Within DFT-r2SCAN, tetragonal calcium hafnate (No. 99) (remark: signs depend on the cell's orientation) is found to have an e15 component of the piezoelectric stress tensor of -5.44 C/m², an e31 component of the piezoelectric stress tensor of 0.06 C/m² and an e33 component of the piezoelectric stress tensor of -3.10 C/m².